r2SCAN+U predicts that CoF4K in Cmcm has a distance between the nearest cobalt and fluorine atoms of 1.83 Å and a distance between the nearest potassium and fluorine atoms of 2.64 Å.
r2SCAN predicts that Cu8LaSc3 in P3m1 has a hyperbolic bandwidth of 0.00 eV and a mean imaginary part of the interband dielectric function from 800 to 2500 nm of 44.
r2SCAN predicts that Rb4IO6 in R-3c has a magnitude of ms(O) with SOC of 0.15 Bohr magnetons and a net spin magnetisation including spin-orbit coupling of 1.00 μB per formula unit.
r2SCAN predicts that As8HfO18 in C2/c has an electron density-of-states effective mass of 3.2 mₑ, a Nc at 300 K of 1.4e+20 cm⁻³, an energy difference between the first and second conduction bands of 0.00 eV, a mh of 2.3 mₑ, a density-of-states mass md* for holes of 2.3 mₑ and a VB effective density of states at 300 K of 8.5e+19 cm⁻³.
r2SCAN gives tetragonal Mn2B in I4/mcm a magnitude of the B quadrupole coupling constant of 0.899 MHz and a highest nuclear quadrupole resonance frequency of boron of 0.460 MHz.
r2SCAN gives IrSr2Zn in Amm2 a lightness in the CIE L*a*b* color space of 75, a redness (a*) of -1, a b* value of 3 and a C* (CIELAB color) of 3.
r2SCAN+rVV10 gives In3S6Sb in P2_1/m an average electron effective mass of 0.54 mₑ.
r2SCAN+rVV10 predicts that SrYTe2 in R-3m has an avg. Bader charge (Sr) of 1.40 e, an avg. Bader charge (Y) of 1.71 e and an avg. Bader charge (Te) of -1.55 e.